Calculated properties

Task: estimate the HSE06 on r2SCAN geometries result for an O atom (neighbours Zn at 1.94 Å (which has 4 O), Zn at 1.98 Å (4 O), Zn at 2.02 Å (5 O), Zn at 2.06 Å (4 O); 3.24 Å from the defect) at an O vacancy holding one H (charge -1; as H on metal; the missing O was bonded to 2 Ga and 1 Zn; nearest metals Ga at 1.9 Å, Zn at 2.5 Å, Ga at 2.9 Å, Ga at 3.1 Å and In at 3.6 Å) in InGaZnO4 with an amorphous structure (remark: such values missed their lab check; a learned potential made the glass; metals trap two of the electrons, and in HSE06 such forms are almost never as stable as charge +1; includes a lasting rearrangement of the glass; the sign means little, as η is near 1).
Answer: ¹⁷O quadrupolar coupling constant C_Q -2.02 MHz and asymmetry ηQ of the quadrupole coupling tensor 1

Q: What does LAK on r2SCAN geometries give for an O atom (bonded to 2 In and 2 Zn; to 2 In and 1 Zn without the defect; 2.65 Å from the defect) at interstitial H (charge -1; as H on metal; nearest metals In at 1.8 Å, In at 2.1 Å, In at 2.7 Å, Zn at 3.1 Å and Zn at 3.4 Å) in amorphous In-Zn-O with In:Zn = 2:1 (remark: such values missed their lab check; a learned potential made the glass; usually not the lowest form at this charge; the sign means little, as η is near 1)?
A: The ¹⁷O quadrupolar coupling constant C_Q is -2.48 MHz.

Q: What does HSE06 on r2SCAN geometries give for an O atom (bonded to 1 In and 3 Zn; 3.85 Å from the defect) at an O vacancy holding one H (charge -1; as H on metal; the missing O was bonded to 1 In and 2 Zn; nearest metals Zn at 1.9 Å, Zn at 2.3 Å, Zn at 2.9 Å, In at 2.9 Å and Zn at 3.3 Å) in amorphous In-Ga-Zn oxide (In:Ga:Zn = 1:1:2) (remark: such values missed their lab check; a learned potential made the glass; it may ionize in a larger cell; metals trap two of the electrons, and in HSE06 such forms are almost never as stable as charge +1; includes a lasting rearrangement of the glass)?
A: The ¹⁷O quadrupolar coupling constant C_Q is -2.96 MHz.

Q: What does r2SCAN with semicore states give for an O atom (bonded to 3 Ga at 1.84 to 1.97 Å) in Ga2O3 with an amorphous structure (sample 3, generated by quenching, no defect introduced) (remark: such values missed their lab check; a learned potential made the glass)?
A: The ¹⁷O quadrupolar coupling constant C_Q is 5.61 MHz.